Computed values

Within PBEsol, AuCo3Cu3Sc2 (space group Cm, monoclinic) (remark: doubtful: the cell and its end members may not have kept one structure) is found to have a Sc2Co3Cu4–Sc2Co3Au4 mixing energy (Fmmm endmembers as reference) of -17.47 meV per atom.